Compound & Space group & Case & Theory & Remark & Result \\
\hline
3C-carborundum & - & N at an interstitial site, 3C polytype, charge +2, spin 1/2, about C2v symmetry, nucleus: Si with 4 C at 1.86 to 1.89 Å, 4.38 Å from the atom with the most spin, mean of 4 alike & PBEsol on HSE06 geometries & - & net unpaired spin inside the atomic Voronoi polyhedron 0.006 electrons \\
solid Ga(MeCN)Cl3 & - & molecular crystal, space group P21/c & rev-vdW-DF2 & this method missed its lab check on differences between like compounds; probably too high, as the crystal has no thermal expansion or disorder & entropy change on sublimation at 298 K and 1 bar 192 J/(mol K) \\
free pair of neutral beryllium and phosphorus atoms & - & lowest electronic state found, head-on collision, vs. center-of-mass energy & scalar-relativistic ωB97M-V & not checked against measurements & minimum internuclear distance at a collision energy of 1000 eV 0.2497 angstrom; minimum internuclear distance at a collision energy of 3000 eV 0.1324 angstrom \\
a-In–Ga–Zn–O with cation ratio In:Ga:Zn = 2:1:1 & - & Zn atom (bonded to 4 O; 3.98 Å from the defect) at an O vacancy (charge +2; the missing O was bonded to 1 In, 1 Ga and 2 Zn; nearest metals Zn at 1.9 Å, In at 2.4 Å, Zn at 2.8 Å, Ga at 2.8 Å and Ga at 3.6 Å) & HSE06 on r²SCAN geometries & such values missed their lab check; a learned potential made the glass; includes a lasting rearrangement of the glass & ⁶⁷Zn quadrupolar coupling constant C_Q 13.4 MHz \\
aqueous Si(CH₃)(OH)₂-NHSiH₃ + F⁻ reaction (Si–N cleavage, SiCN cluster model) & - & 3 added explicit waters, c(etchant) = 1 mol/L, along the associative path & DLPNO-CCSD(T)/CBS//B3LYP-D4 plus ωB97M-V/SMD solvation & this method missed its lab check & Gibbs free energy of association of the separated reactants into the reactant complex at 25 °C 28.1 kJ/mol; ΔG of TS1 for Si-F bond formation at 25 °C with respect to the separate reactants 59.0 kJ/mol; Gibbs free energy of the first intermediate (adduct) relative to the separated reactants at 25 °C 50.6 kJ/mol; Gibbs free energy change from the isolated reactants to the second transition state (hydrogen transfer) at 25 °C 81.9 kJ/mol; ΔG(IM2) relative to isolated reactants (adduct, T = 25 °C) 74.2 kJ/mol; G(product complex) − G(separated reactants) at 25 °C -0.1 kJ/mol \\
H₂S on unpassivated, bare W(110) & - & adsorbed without dissociation, 0.88/nm² & r²SCAN+rVV10 & this method missed its lab check; at best metastable, as a reacted form is lower in r2SCAN+rVV10 & ΔE_ads (negative means binding) -1.41 eV \\
asymmetric Σ5 (110)/(71̄0) [001] tilt boundary in fcc iridium & - & - & RPBE & not checked against measurements & work of separation 3.90 J/m² \\
entrance complex for the MoOCl₂ + CH₃Cl abstraction channel of the gas-phase MoOCl₃ + CH₃ reaction & - & triplet multiplicity & ωB97M-V//ωB97X-D3(BJ) & not checked against measurements & enthalpy at 298 K with respect to the infinitely separated reactants -37.2 kJ/mol \\
V_O+H+F near the interface of amorphous Al₂O₃ on amorphous InGaZnO₄ & - & in the amorphous InGaZnO₄, 1.5 Å away from interface 1 & r2SCAN meta-GGA & one site in one model; a nearby site is lower; a lower state of another sort isn't counted; a lower structure may be missing; not checked against measurements & binding energy (positive if bound) relative to a free H atom and a free F atom (charge +2 before and after) 8.65 eV; binding energy (positive if bound) relative to a free H atom and a free F atom (Fermi level at the VBM of amorphous InGaZnO4) 8.65 eV; binding energy (positive if bound) relative to a free H atom and a free F atom (Fermi level at mid-gap of amorphous InGaZnO4) 8.65 eV; binding energy (positive if bound) relative to a free H atom and a free F atom (Fermi level at the CBM of amorphous InGaZnO4) 8.65 eV \\
reactant complex of the gas-phase abstraction Pt(acac)2 + H → Pt(CH3C(O)CHC(CH2)O)(acac) + H2 & - & doublet; acac: acetylacetonate & ωB97M-V//ωB97X-D3(BJ) & not checked against measurements & enthalpy at 298 K with respect to the infinitely separated reactants -47.5 kJ/mol \\
initially bare GaN(10-10), after replacing 2.0 N per nm² by 3 Cl each & - & 0.99 nm² cell & r²SCAN+rVV10 & - & back-bond scission count per cell 0.0 \\
beta-trisilicon tetranitride & P6₃/m & Si-on-N antisite defect, N site, CN = 3 (Si), d_avg = 1.74 Å, M = 1 μB (q = 0), 0 μB (q = -1), metastable at q = 0 & HISS & one charge is never the lowest (negative U); such values missed their lab check & Franck–Condon relaxation energy in charge state 0 after a vertical transition from charge state -1 1.07 eV; electron–phonon coupling strength (Huang–Rhys factor) in charge state 0, from the geometry of charge state -1 36; ħω_eff, charge state q = 0, along the 0/-1 configuration coordinate 25 meV; Franck–Condon relaxation energy in charge state -1 after a vertical transition from charge state 0 1.16 eV; electron–phonon coupling strength (Huang–Rhys factor) in charge state -1, from the geometry of charge state 0 35; ħω_eff, charge state q = -1, along the 0/-1 configuration coordinate 29 meV \\
Ru(EtCp)2 adsorbed on bare amorphous InGaZnO4 & - & adsorbed without dissociation, 0.86/nm² & r²SCAN+rVV10 & not checked against measurements; one small patch, and a learned potential made the glass; a bond of the surface opens & ΔE_ads (negative means binding) -1.76 eV \\
a-HfO₂ surface, OH coverage 6.7 nm⁻² & - & reaction O-H* + MoO2Cl2 → O-MoO2Cl* + HCl (first ligand exchange), surface supercell of 1.19 nm² & r²SCAN+rVV10 & one patch of a glass that a learned potential made; other bonds change too & zero-point vibrational contribution to the energy of reaction, from isolated reactants to isolated products -0.12 eV \\
pristine rhodium (111) substrate & - & surface Rh atom (bonded to H and 9 Rh; level with the adsorbate-free surface's top heavy atom; one of 4 alike) beside reacted Si2H6 (split into H2Si2 (on Rh) and 4 × H (on Rh)), θ = 1.01 nm⁻² & RPBE ΔSCF on r²SCAN+rVV10 geometries & its lab check passed, but had no case like this; other products may be lower & Rh 3d5/2 BE (vs. EF, one-point calibration to experiment) 306.77 eV; Rh 3d5/2 chemical shift referenced to the substrate's own Rh 3d5/2 line -0.45 eV \\
GaP & P63mc & extrinsic stacking fault on (0001), repeated every 54 Å & HSE06 on r²SCAN geometries & - & calculated reference band gap, defect-free bulk 2.179 eV \\
bare TiN(100) slab & - & reaction SiMe2(NMe2)2 → C6H17N2Si* + H* (by C-H scission, on the surface's metal atoms; SiMe2(NMe2)2 = bis(dimethylamino)dimethylsilane), supercell area of 1.16 nm² & optB88-vdW//r²SCAN+rVV10 & r2SCAN+rVV10 missed its lab check on barriers & transition-state energy relative to the adsorbed state 1.60 eV; energy of the transition state with respect to the separated reactants 0.20 eV \\
a-In–Ga–Zn–O with cation ratio In:Ga:Zn = 1:1:2 & - & O atom (bonded to 2 In and 1 Ga; 3.72 Å from the defect) at interstitial H (charge -1; as a hydroxyl; nearest metals Zn at 2.3 Å, Zn at 2.4 Å, In at 2.5 Å, Ga at 2.6 Å and Ga at 2.8 Å) & r2SCAN meta-GGA & not checked against measurements; a learned potential made the glass; it may ionize in a larger cell; metals trap two of the electrons, and in HSE06 such forms are almost never as stable as charge +1; without the cell's charged background, about 0.2 eV higher per unit of positive charge; with the core hole its sign may differ & O 1s BE shift (initial state only) vs. mean O BE of the defect-free film 0.45 eV; initial-state oxygen 1s core-electron binding energy minus that of the same atom without the defect -0.09 eV \\
adsorbed layer of Br atoms on Si-terminated TaSi₂(101̄2) & - & A = 1.53 nm² & rev-vdW-DF2 & not checked against measurements; the surface itself rearranges; at best metastable in rev-vdW-DF2; may be far too high, as forms that rebuild the surface were set aside & average formation energy per adsorbate with respect to Br₂ gas, 11.8 adsorbates/nm² -1.06 eV \\
reaction MoCp2* → Mo(Cp)* + (Cp)* on Mo/N-terminated β-Mo2N(001) & - & - & harmonic transition-state theory on optB88-vdW//rev-vdW-DF2 & the same calculation in rev-vdW-DF2 missed its lab check on barriers & log10 k_fwd (s⁻¹) at 200 °C 9.0; log10 k_fwd (s⁻¹) at 300 °C 10.0; log10 k_fwd (s⁻¹) at 400 °C 10.6; lg(k_rev/s⁻¹) at 300 °C, site-normalised, unit coverages 8.9 \\
NiAl & Pm-3m & Au migration by the vacancy mechanism, on Al's site, paired with a vacancy of Al & r2SCAN meta-GGA & - & QTAIM (Bader) net atomic charge of Au at the saddle point -0.45 e; transition-state gold magnetic moment 0.0 Bohr magnetons; transition-state relaxation volume 4.9 Å3; d_min(Au-Ni) at the TS 2.42 angstrom; d_min(Au-Al) at the TS 3.13 angstrom \\
amorphous indium-gallium oxide (1:2 In:Ga) & - & metal with a share of the trapped electrons at an O vacancy (charge 0) & LAK ΔSCF on r²SCAN geometries & not checked against measurements; a learned potential made the glass & Ga 2p XPS binding-energy shift from the element's average in the defect-free film (mean over 9 Ga-occupied sites) -0.37 eV; Ga 2p CLS (min. of 9 Ga sites, site BE minus average Ga BE in the defect-free film) -0.82 eV; highest gallium 2p binding-energy shift among the 9 sites occupied by gallium, with that element's mean in the defect-free film taken as zero 0.03 eV; Ga 2p ΔBE spread (1σ over the 9 selected sites that are Ga) 0.31 eV \\
gas-phase reaction GaEt3(NMe3) → GaEt3 + NMe3 & - & - & a collision-limit estimate on CCSD(T)//PBE0-D3(BJ) & not checked against measurements & log10(k∞,max/s⁻¹) at 200 °C 8.7; log10(k∞,max/s⁻¹) at 300 °C 10.4; log10(k∞,max/s⁻¹) at 400 °C 11.5 \\
amorphous indium-gallium oxide (3:1 In:Ga) & - & O atom (bonded to 4 In at 2.08 to 2.60 Å), pristine structure from quench run 3 & r²SCAN with semicore states & such values missed their lab check; a learned potential made the glass & oxygen-17 quadrupolar coupling C_Q 2.83 MHz \\
F at the asymmetric 52.2° grain boundary (3 -4 0)/(2 -11 10) (Σ75) in bcc Mo & - & lowest arrangement found, 2.69 solute atoms per nm² & DFT (PBEsol) & not checked against measurements; the solute changed the boundary's structure; a lower structure may exist & average E_seg per solute atom with respect to the preferred site in bulk Mo, negative if bound -3.32 eV \\
splitting of the silicon model compound Si(SiH₃)₂(OH)-SiH₃ at the Si-Si bond by the H₂F₃⁻ anion in water & - & 3 added explicit waters, c(etchant) = 1 mol/L, along the associative path & ωB97M-V/SMD//B3LYP-D4 & this method missed its lab check & Gibbs free energy of association of the separated reactants into the reactant complex at 25 °C 19.4 kJ/mol; ΔG(separated reactants → TS1) for Si-F formation with 2 H transfers at 25 °C 56.2 kJ/mol; Gibbs free energy of the first intermediate (adduct) relative to the separated reactants at 25 °C 41.2 kJ/mol; G_rel(TS2) for Si-Si scission and H transfer (T = 25 °C, isolated reactants = 0) 77.0 kJ/mol; Gibbs free energy of the second intermediate (bond cleaved, new group on the central atom) relative to the separated reactants at 25 °C 67.6 kJ/mol; G(product complex) − G(separated reactants) at 25 °C -79.0 kJ/mol \\
clean silicon-terminated germanium (001) surface, 2×1 & - & reaction Si2H6(g) → Si2H5* + H* (dissociative adsorption) at the two atoms of one dimer (bare Si and bare Si), surface supercell of 2.56 nm² & transition-state theory on rev-vdW-DF2//r²SCAN+rVV10 & r2SCAN+rVV10 missed its lab check on barriers & base-10 logarithm of the per-site rate (s⁻¹, per free site) of barrier crossing from the gas at 1 Torr and 300 °C 3.1; base-10 logarithm of the per-site rate (s⁻¹, per free site) of barrier crossing from the gas at 1 Torr and 400 °C 2.8; base-10 logarithm of the per-site rate (s⁻¹, per free site) of barrier crossing from the gas at 1 Torr and 500 °C 2.6; log10 k (s⁻¹) for barrier crossing from the adsorbed state, 300 °C 9.5; log10 k (s⁻¹) for barrier crossing from the adsorbed state, 400 °C 9.8; log10 k (s⁻¹) for barrier crossing from the adsorbed state, 500 °C 10.0 \\
amorphous indium-zinc oxide (1:3 In:Zn) & - & O atom (neighbours Zn at 1.91 Å (which has 3 O), Zn at 1.97 Å (4 O), Zn at 1.99 Å (4 O), In at 2.42 Å (6 O); 2.49 Å from the defect) at an O vacancy holding two H (charge +1; as two H on metals; the missing O was bonded to 2 In and 2 Zn; nearest metals Zn at 1.8 Å, Zn at 2.4 Å, In at 2.5 Å, In at 2.6 Å and Zn at 2.7 Å) & r2SCAN meta-GGA & a learned potential made the glass; the structure isn't a minimum in HSE06; this form is never the stable one in HSE06 & s-channel spin population in the atom's projector augmented-wave sphere 0.004 electrons; spin-up minus spin-down p occupancy of the atom's PAW sphere 0.128 electrons \\
NH₃ on the Al/Co-terminated (110) surface of CoAl & - & - & detailed balance with unit sticking on r²SCAN+rVV10//rev-vdW-DF2 & the same calculation in rev-vdW-DF2 missed its lab check on binding energies; the slab's lower magnetic state isn't used & log10(kd/s⁻¹) for desorption at 200 °C 4.6; log10(kd/s⁻¹) for desorption at 300 °C 6.5; log10(kd/s⁻¹) for desorption at 400 °C 7.7 \\
polar orthorhombic (Pca21) ZrO₂ with La on 6.25% of the cation sites and W on 3.12% of the cation sites & - & zero pressure, one Zr₂₉La₂WO₆₄ SQS & r²SCAN+rVV10 & not checked against measurements & average high-frequency dielectric constant ε∞ 5.09 \\
free pair of neutral titanium and osmium atoms & - & lowest-energy electronic state found & scalar-relativistic r²SCAN & - & HOMO energy at 1.3 Å -3.67 eV; HOMO energy at 1.4 Å -3.83 eV; HOMO energy at 1.5 Å -4.05 eV; HOMO energy at 1.6 Å -4.32 eV; HOMO energy at 1.8 Å -4.31 eV \\
silanol-terminated SiO₂(101) in the α-cristobalite structure, αOH = 4.9 OH/nm² (single silanols only) & - & reaction O-SiMe2(NMe2)* + iPrOH → O-SiMe2(OiPr)* + HNMe2 (co-reactant's ligand exchange; following O-H* + SiMe2(NMe2)2 → O-SiMe2(NMe2)* + HNMe2; the grafted Si is bonded to one O of the surface), surface supercell of 1.63 nm² & ωB97M-V//r²SCAN+rVV10 with a CCSD(T) cluster correction & r2SCAN+rVV10 missed its lab check on barriers; a higher saddle may lie on the way & forward reaction barrier from the adsorbed state 1.41 eV; ETS − E(separated reactants) 0.50 eV; barrier for the back reaction of the adsorbed products 1.36 eV \\